1. Sc5Hf3N8 (R-3m, rhombohedral): AM05 (remark: doubtful: it includes the strain energy of another functional's geometry) energy of formation -2.26 eV/atom
2. ordered PbZnS1.5Te0.5 (Amm2, orthorhombic): DFT-PBEsol energy of formation -0.38 eV/atom
3. GaAl2BAs4 (Imm2, orthorhombic): PET-OMat-S (machine-learned potential) energy of formation 0.10 eV/atom
4. Sr8InN4 (R-3m, rhombohedral): optPBE-vdW (remark: doubtful: it includes the strain energy of another functional's geometry) energy of formation -0.60 eV/atom